amorphous InZnO_x (In/Zn = 2/1), O atom (neighbours Zn at 2.06 Å (which has 4 O), In at 2.14 Å (3 O), In at 2.18 Å (6 O), In at 2.22 Å (6 O); 2.82 Å from the defect) at an O vacancy holding one H (charge -1; as H on metal; the missing O was bonded to 3 In; nearest metals In at 1.8 Å, In at 2.1 Å, In at 2.7 Å, In at 3.5 Å and In at 3.6 Å) by r²SCAN ΔSCF (remark: not checked against measurements; a learned potential made the glass; it may ionize in a larger cell; metals trap two of the electrons, and in HSE06 such forms are almost never as stable as charge +1; without the cell's charged background, about 0.2 eV higher per unit of positive charge) -> O 1s binding energy relative to the average for oxygen in the defect-free film -0.02 eV
a-HfO2 on a-InGa3Zn2O8, O atom (bonded to 2 Ga at 1.84 to 1.93 Å and 1 Hf at 2.14 Å; 3.2 Å from the defect's centre; 0.6 Å into the amorphous InGa3Zn2O8 from the interface) at a Ga vacancy with added H (charge -2; 3.0 Å into the amorphous InGa3Zn2O8 from the interface) in a stack by HSE06 ΔSCF (remark: atoms' shifts narrowly missed their lab check; one small model of the interface; includes a wider rearrangement of the stack; an unsure alignment) -> O 1s core-electron binding energy shift (ΔCEBE), zeroed at the interior average of the amorphous InGa3Zn2O8 film without the defect -0.40 eV
Si4O5N2/Si(001), O atom (bonded to 2 Si at 1.60 to 1.72 Å with an angle of 149°; 2.4 Å from the defect's centre; 0.2 Å into the Si from the interface) at interstitial H (charge -1; 0.1 Å into the amorphous Si4O5N2 from the interface) in a stack by HSE06 ΔSCF (remark: atoms' shifts narrowly missed their lab check; one small model of the interface) -> O 1s core-level shift (CLS) referenced to the same atom in the defect-free cell -0.79 eV
a-InGaZnO (In:Ga:Zn = 4:1:1), O atom (neighbours Zn at 1.95 Å (which has 4 O), Zn at 1.99 Å (4 O), In at 2.07 Å (5 O), In at 2.20 Å (6 O)), undefected host, quenched structure no. 6 by HSE06 ΔSCF on r²SCAN geometries (remark: not checked against measurements; a learned potential made the glass) -> O 1s binding energy relative to the average for oxygen in the defect-free film 0.25 eV
amorphous InZnO_x (In/Zn = 1/5), O atom (neighbours Zn at 1.94 Å (which has 3 O), Zn at 1.98 Å (4 O), Zn at 2.05 Å (4 O), Zn at 2.25 Å (3 O); 2.91 Å from the defect) at an O vacancy (charge 0; the missing O was bonded to 1 In and 3 Zn; nearest metals Zn at 1.5 Å, Zn at 2.0 Å, Zn at 2.4 Å, In at 2.5 Å and Zn at 3.1 Å) by r²SCAN ΔSCF (remark: not checked against measurements; a learned potential made the glass) -> O 1s binding energy relative to the average for oxygen in the defect-free film -0.36 eV
tetragonal HfSiO4 (space group #141), defect pair of a P dopant on a Si site and a La dopant on a Hf site (P_Si–La_Hf), charge 0, atom: O with 1 P at 1.55 Å and 2 Hf at 2.20 to 2.30 Å, 1.5 Å from the defect by PBEsol ΔSCF on r²SCAN geometries (remark: such values missed their lab check) -> binding-energy shift of the O 1s photoemission peak from its position in the defect-free material 1.03 eV
OH-terminated m-HfO2(-111) (terminal OH: 2.3 nm⁻², bridging OH: 2.3 nm⁻²), O atom (bonded to C and Hf, and to Hf of the surface; one of 2 alike) of intact adsorbed Hf(OtBu)4, adsorbed at a surface density of 0.57 × 10¹⁴ per cm² by PBEsol ΔSCF on r²SCAN+rVV10 geometries (remark: not checked against measurements) -> core-level O 1s binding-energy shift (relative to O bonded to C and Hf in gaseous Hf(OtBu)4) -0.22 eV
Al2O3 on a 4H-SiC(0001) substrate, O atom (bonded to 3 Al at 1.76 to 1.94 Å; 5.4 Å from the defect's centre; 2.9 Å into the amorphous Al2O3 from the interface at the Si face (0001) of 4H-SiC) at interstitial H (charge +1; 4.0 Å into the amorphous Al2O3 from the interface at the Si face (0001) of 4H-SiC) in a stack by r²SCAN ΔSCF on HSE06 geometries (remark: atoms' shifts narrowly missed their lab check; one small model of the interface) -> O 1s core-electron binding energy shift (ΔCEBE), zeroed at the interior average of the amorphous Al2O3 film without the defect -0.38 eV
amorphous InZnO_x (In/Zn = 1/2), O atom (neighbours Zn at 1.93 Å (which has 4 O), In at 2.05 Å (5 O), In at 2.13 Å (6 O); 3.23 Å from the defect) at an O vacancy (charge +2; the missing O was bonded to 3 Zn; nearest metals Zn at 2.1 Å, Zn at 2.2 Å, Zn at 2.8 Å, Zn at 2.8 Å and Zn at 3.2 Å) by r²SCAN ΔSCF (remark: not checked against measurements; a learned potential made the glass; without the cell's charged background, about 0.2 eV higher per unit of positive charge) -> O 1s binding energy relative to the average for oxygen in the defect-free film -0.88 eV
single-layer WS2 with an amorphous HfO2 overlayer, O atom (bonded to 3 Hf at 2.02 to 2.20 Å; 2.2 Å from the defect's centre; 4.1 Å into the amorphous HfO2 from the interface) at an O vacancy (charge +2; 3.2 Å into the amorphous HfO2 from the interface) in a stack by HSE06 ΔSCF on HSE06+D3(BJ) geometries (remark: atoms' shifts narrowly missed their lab check; one small model of the interface) -> O 1s core-level shift (CLS) referenced to the same atom in the defect-free cell 0.91 eV
a-InGaZnO (In:Ga:Zn = 5:1:6), O atom (neighbours In at 2.03 Å (which has 5 O), In at 2.06 Å (5 O), In at 2.10 Å (5 O); 2.82 Å from the defect) at an O vacancy holding one H (charge +1; as H on metal; the missing O was bonded to 3 In; nearest metals In at 2.1 Å, In at 2.3 Å, In at 2.5 Å, Zn at 3.4 Å and In at 3.5 Å) by r²SCAN ΔSCF (remark: not checked against measurements; a learned potential made the glass; without the cell's charged background, about 0.2 eV higher per unit of positive charge) -> O 1s binding energy relative to the average for oxygen in the defect-free film -0.17 eV
bare Pt(111), O atom (bonded to Ru) of intact adsorbed RuO4, coverage 0.94 per nm² by PBEsol ΔSCF on r²SCAN+rVV10 geometries (remark: not checked against measurements; a charge-transfer final state, so the main line may lie higher) -> ΔBE(O 1s) vs. O bonded to Ru in RuO4(g) (adsorbate-free surface work function Φ added) -4.19 eV
amorphous In-Zn oxide (In:Zn = 5:1), O atom (of a hydroxyl; neighbours Zn at 2.09 Å (which has 4 O), In at 2.19 Å (5 O), In at 2.28 Å (5 O); H at 1.016 Å; 1.02 Å from the defect) at interstitial H (charge -1; as a hydroxyl; nearest metals Zn at 2.5 Å, In at 2.7 Å, In at 2.9 Å, In at 2.9 Å and In at 3.1 Å) by LAK ΔSCF on r²SCAN geometries (remark: a learned potential made the glass; it may ionize in a larger cell; metals trap two of the electrons, and in HSE06 such forms are almost never as stable as charge +1; includes a lasting rearrangement of the glass; without the cell's charged background, about 0.2 eV higher per unit of positive charge) -> O 1s binding energy relative to the average for oxygen in the defect-free film 1.04 eV
amorphous HfO2 on amorphous In2O3, O atom (bonded to 4 In at 2.08 to 2.21 Å; 2.0 Å from the defect's centre; 3.8 Å into the amorphous In2O3 from the interface) at an O vacancy (charge +2; 2.6 Å into the amorphous In2O3 from the interface) in a stack by r²SCAN ΔSCF on HSE06 geometries (remark: atoms' shifts narrowly missed their lab check; one small model of the interface; includes a wider rearrangement of the stack) -> O 1s core-electron binding energy shift (ΔCEBE), zeroed at the interior average of the amorphous In2O3 film without the defect 0.42 eV
SiO2 on a 4H-SiC(1-100) substrate, O atom (bonded to 1 C at 1.45 Å and 1 Si at 1.64 Å with an angle of 124°; 3.1 Å from the defect's centre; 1.1 Å into the amorphous SiO2 from the interface) at interstitial H (charge 0; spin moment 1 μB; 0.1 Å into the 4H-SiC from the interface) in a stack by PBEsol ΔSCF on HSE06 geometries (remark: atoms' shifts narrowly missed their lab check; one small model of the interface; the mean of any spin-split line) -> O 1s core-electron binding energy shift (ΔCEBE), zeroed at the interior average of the amorphous SiO2 film without the defect -0.46 eV
low-density amorphous structure of InGaZnO4 at 4.75 grams per cubic centimetre, O atom (neighbours In at 2.08 Å (which has 4 O), In at 2.09 Å (5 O), In at 2.13 Å (3 O); 2.43 Å from the defect) at an O vacancy (charge 0; the missing O was bonded to 2 In and 1 Ga; nearest metals In at 1.5 Å, Ga at 1.7 Å, Zn at 2.5 Å, In at 2.7 Å and Ga at 3.0 Å) by LAK ΔSCF on r²SCAN geometries (remark: not checked against measurements; a learned potential made the glass; includes a lasting rearrangement of the glass) -> O 1s binding energy relative to the average for oxygen in the defect-free film -0.14 eV